| Compound | System | Method | Remark | Result |
|---|---|---|---|---|
| wurtzite ZnO with Na on 25% of the cation sites and Ga on 25% of the cation sites | stress-free, one quasi-random Zn24Na12Ga12O48 cell | r2SCAN+rVV10 | this method missed its lab check; the gap is narrow, which makes responses unsure | basal-plane high-frequency permittivity ε∞,11, 3 ∥ c 3.89; electronic dielectric constant along [0001] 3.95 |
| RP-structured Ba₃Ti₂O₇ | epitaxial (001) film at -2% misfit strain, I4/mmm symmetry, axes referred to the undistorted Ruddlesden-Popper cell, a ≤ b | PBEsol on r2SCAN+rVV10 geometries | this method missed its lab check | ε∞,aa 5.86; high-frequency relative permittivity ε∞ in the b direction 5.86; clamped-ion dielectric constant in the c direction 5.43 |
| the reaction SiHOC(CH3)(CHC(CH3)(O))* → acac* + SiH* on Ni/Si-terminated NiSi(010) (axes b < a < c) | acac: acetylacetonate | harmonic transition-state theory on r2SCAN+rVV10//rev-vdW-DF2 | the same calculation in rev-vdW-DF2 missed its lab check on barriers | log10(k1/s⁻¹), forward step, T = 200 °C 12.0; log10(k1/s⁻¹), forward step, T = 300 °C 12.1; log10(k1/s⁻¹), forward step, T = 400 °C 12.2; log10 of the reverse rate constant in s⁻¹ at 300 °C, per site at unit coverages 5.5 |
| N on O's site in amorphous Ga2O3 | at an O site originally bonded to Ga at 1.82 Å, Ga at 1.87 Å, Ga at 2.16 Å | HISS | a learned potential made the glass; not checked against measurements, and a related check on crystals missed; a single hole may be bound too weakly; one site in one model | correlation energy U -0.08 eV |